DFT results

Crystal & System & Method & Result \\
\hline
CoCl2···CH3CH2I precursor complex on the gas-phase oxidative-addition pathway to Co(C2H5)Cl2I & quartet state & ωB97X-D3(BJ) & C–I distance (bond broken in the reaction) 2.14 angstrom; Mayer bond index of the C-I bond that the reaction cleaves 1.00; Co-C bond distance (bond that forms during the reaction) 3.69 angstrom; Mayer bond order (MBO) of the Co–C bond created during the reaction 0.00; Co-I bond distance (bond that forms during the reaction) 2.67 angstrom; Mayer bond order (MBO) of the Co–I bond created during the reaction 0.52 \\
the transition state of the gas-phase oxidative addition IrCl(CO)2 + CH3CH2I → Ir(C2H5)ClI(CO)2 & singlet path & ωB97X-D3(BJ) & length of the C-I bond being cleaved 2.56 angstrom; Mayer bond order of the breaking C–I bond 0.59; distance between the Ir and C atoms of the bond being made 2.53 angstrom; Mayer bond index for the forming Ir-C bond 0.39; distance between the Ir and I atoms of the bond being made 2.59 angstrom; Mayer bond index for the forming Ir-I bond 0.64 \\